First-principles data

Crystal	Method	Remark	log10 of the upper limit to the high-pressure-limit rate constant (s⁻¹) at 200 °C	log10 of the upper limit to the high-pressure-limit rate constant (s⁻¹) at 300 °C	log10 of the upper limit to the high-pressure-limit rate constant (s⁻¹) at 400 °C
the gas-phase reaction CH3I → CH3 + I	a collision-limit estimate on PBE0-D3(BJ)	not checked against measurements	-9.1	-4.6	-1.5
gas-phase reaction BCl(NMe2)2 → B(NMe2)2 + Cl	a collision-limit estimate on CCSD(T)//PBE0-D3(BJ)	not checked against measurements	-38.1	-28.4	-21.6